Simulation summary

Compound, Symmetry, Functional, Paramagnet's gap by DMFT [eV], Largest instantaneous local moment along one axis by DMFT [μB], Paramagnet's largest lasting local moment along one axis by DMFT [μB]
Co10GeB3, Fm-3m, "r²SCAN+DMFT at 600 K with a fixed double counting, paramagnetic", 0.0, 1.50, 0.53